α-cristobalite SiO2(101) with 4.9 single silanols per nm², band of the C-H stretch of CH3 bonded to N (2 modes per cell) at the reacting site after the step O-HfCl3* + Me2NNH2 → O-HfCl2(NHNMe2)* + HCl (earlier: HfCl4 binds at O-H and loses Cl as HCl), 1.6 nm² cell
functional: rev-vdW-DF2
remark: not checked against measurements; the product may have lower forms
IIR per cell (E ⊥ surface): 2.1 km/mol